r²SCAN gives Co₆₅B₁₅Hf₁₄Cr₆ glass (remark: a learned potential made the glass) a harmonic specific heat at 500 K of 0.350 J g⁻¹ K⁻¹ and a harmonic specific heat at 600 K of 0.355 J g⁻¹ K⁻¹.

r²SCAN predicts that Fe₈₆B₁₄ glass (remark: a learned potential made the glass) has a harmonic specific heat at 500 K of 0.479 J g⁻¹ K⁻¹ and a harmonic specific heat at 600 K of 0.486 J g⁻¹ K⁻¹.

r2SCAN+rVV10 gives amorphous In₂O₃-GeO₂-ZrO₂ (molar ratio 53.8:36.9:9.2) (remark: a learned potential made the glass) a harmonic specific heat at 500 K of 0.457 J g⁻¹ K⁻¹ and a harmonic specific heat at 600 K of 0.472 J g⁻¹ K⁻¹.

r²SCAN gives Fe₈₈P₁₂ glass (remark: a learned potential made the glass; some cells are partly ordered) a harmonic specific heat at 500 K of 0.455 J g⁻¹ K⁻¹ and a harmonic specific heat at 600 K of 0.460 J g⁻¹ K⁻¹.

r2SCAN+rVV10 predicts that amorphous Te₄₃Ge₃₀Se₁₇P₁₀ (remark: a learned potential made the glass) has a harmonic specific heat at 100 K of 0.193 J g⁻¹ K⁻¹, a harmonic specific heat at 150 K of 0.225 J g⁻¹ K⁻¹, a harmonic specific heat at 200 K of 0.241 J g⁻¹ K⁻¹, a harmonic specific heat at 250 K of 0.250 J g⁻¹ K⁻¹, a harmonic specific heat at room temperature of 0.255 J g⁻¹ K⁻¹ and a harmonic specific heat at 400 K of 0.260 J g⁻¹ K⁻¹.

r²SCAN gives Co₆₂B₃₃Ni₅ glass (remark: a learned potential made the glass) a harmonic specific heat at 500 K of 0.537 J g⁻¹ K⁻¹ and a harmonic specific heat at 600 K of 0.550 J g⁻¹ K⁻¹.

r2SCAN+rVV10 gives amorphous SiO₂-doped TiO₂ (9 mol% SiO₂) (remark: a learned potential made the glass) a harmonic specific heat at 500 K of 0.832 J g⁻¹ K⁻¹ and a harmonic specific heat at 600 K of 0.866 J g⁻¹ K⁻¹.

r2SCAN+rVV10 gives amorphous SiO₂-Al₂O₃-Li₂O-BaO (molar ratio 61:18.8:11:9.1) (remark: a learned potential made the glass) a harmonic specific heat at 500 K of 0.910 J g⁻¹ K⁻¹ and a harmonic specific heat at 600 K of 0.962 J g⁻¹ K⁻¹.